* O vacancy in the vicinity of the a-InGaZnO₄/a-SiO₂ interface, site in the amorphous SiO₂ film, 5.6 Å off interface 2, CN = 2 (Si): HSE06 (remark: one site in one model; not converged with the cell's size; this method missed its lab check) Fermi level above the amorphous InGaZnO₄ VBM at which charge states +2 and 0 have equal formation energy 2.31 eV, E_c − E(+2/0), amorphous InGaZnO₄ 0.31 eV, Fermi level above the amorphous SiO₂ VBM at which charge states +2 and 0 have equal formation energy 3.09 eV, E_c − E(+2/0), amorphous SiO₂ 4.38 eV
* extra O atom at an interstitial site near the amorphous Al₂O₃/amorphous InGaZnO₄ interface, distance to interface 2 = 5.0 Å, in a-Al₂O₃, local coordination 2 Al + 1 O at q = 0, 3 Al at q = -2: r2SCAN (remark: one site in one model; a metastable level in HSE06; not converged with the cell's size; the same calculation in HSE06 missed its lab check) Fermi level above the amorphous InGaZnO₄ VBM at which charge states 0 and -1 have equal formation energy 1.30 eV, Fermi level above the amorphous InGaZnO₄ VBM at which charge states -1 and -2 have equal formation energy 1.15 eV